First-principles data

gas-phase EI fragmentation pathway MoH(CO)3 + e⁻ → Mo(CO)3 + H⁺ + 2e⁻
functional: CCSD(T)//ωB97X-D3(BJ)
remark: not checked against measurements
thermodynamic threshold energy at 0 K: 15.26 eV

(101) surface of α-cristobalite SiO2 with a single-silanol density of 4.9 nm⁻², surface O atom (bonded to H and Si, and to Zr of the adsorbate; level with the adsorbate-free surface's top heavy atom) beside the adsorbed product of the step Zr-O-H* + HfCl4 → Zr-O-HfCl3* + HCl (earlier: ZrCl4 binds at O-H and loses Cl as HCl, then H2O replaces the grafted group's Cl with OH, releasing HCl (three times)), θ = 0.61 nm⁻²
functional: HSE06 ΔSCF on r2SCAN+rVV10 geometries
remark: its lab check passed, but had no case like this; the product may have lower forms
O 1s binding energy (referenced to the vacuum level of the adsorbate-free surface, calibrated to one measured line): 539.79 eV
ΔE_B(O 1s) relative to the substrate line: 1.84 eV

Ca-doped ZnO (P63mc, 2.78% of Zn sites substituted, 1.2×10²¹ cm⁻³), periodic dopants in charge state q = 0, undoped lattice parameters from r2SCAN, w/o SOC
functional: TASK on r2SCAN geometries
remark: not checked against measurements
scattering potential of the dopant for conduction electrons (product of cell volume and r.m.s. matrix element, wave vector change 0.60 Å⁻¹, 1.05 eV from the band edge): 52 eV Å³

amorphous In-Zn oxide (In:Zn = 1:1), In atom (bonded to 6 O; 3.36 Å from the defect) at an O vacancy holding two H (charge +2; as one H on metal and a hydroxyl; the missing O was bonded to 2 In and 1 Zn; nearest metals Zn at 1.9 Å, In at 2.0 Å, In at 2.3 Å, In at 3.2 Å and In at 3.4 Å)
functional: r2SCAN
remark: such values missed their lab check, which had only other elements; a learned potential made the glass
indium-115 quadrupolar coupling C_Q: -136 MHz
quadrupole asymmetry parameter η: 0.76